## Ta₃Si [#86]
r²SCAN results
stiffness matrix element C16: -4.0 GPa

## Sr₂PtZnN [#11]
r²SCAN results
absorptive part of the interband relative permittivity at 0.5 eV: 13
absorptive part of the interband relative permittivity at 0.75 eV: 8.2
absorptive part of the interband relative permittivity at 1 eV: 5.4
absorptive part of the interband relative permittivity at 1.25 eV: 3.4
absorptive part of the interband relative permittivity at 1.5 eV: 2.6
absorptive part of the interband relative permittivity at 2 eV: 8.4

## Zn₂PAt [#122]
r2SCAN shifted to the HSE06 gap with spin–orbit coupling results
calculated offset of the absorption onset above the band gap: 0.10 eV
energy at which direct absorption first reaches 10 per micrometre: 3.07 eV
direct absorption coefficient at 589 nm: 2.7 per μm
theoretical maximum power conversion efficiency of a 0.5 μm thick solar cell from direct absorption: 24.0 %

## Ni2GaSe3 [Cc]
r²SCAN results
D_calc: 5.63 g/cc